compound	case	method	remark	distance of closest approach at 1000 eV [Å]	distance of closest approach at 3000 eV [Å]
Fe–Cs pair (neutral atoms, isolated)	collision: head-on, energy: CM frame, electronic state: lowest found	scalar-relativistic r²SCAN	not checked against measurements	0.624	0.4483
Cr–Sn pair (neutral atoms, isolated)	collision: head-on, energy: CM frame, electronic state: lowest found	scalar-relativistic LDA	not checked against measurements	0.609	0.4293